Computed values

crystal	space group	system	functional	remark	result
AsGa4In2PSb4	P3m1	(1,1) superlattice	r2SCAN	doubtful: the gap is so narrow that the bands may be inverted	hole eff. mass (directional harmonic avg.) 0.068 mₑ
Ni2PtSi	Pmm2	-	PBE	-	atomic volume 12.3 Å³/atom
CdSeTeZn	P3m1	(3,3) superlattice	Stillinger-Weber (force field)	-	atomic volume 28.0 Å³/atom
M'-yttrium tantalate	-	-	SCAN	-	hole eff. mass (directional harmonic avg.) 1.855 mₑ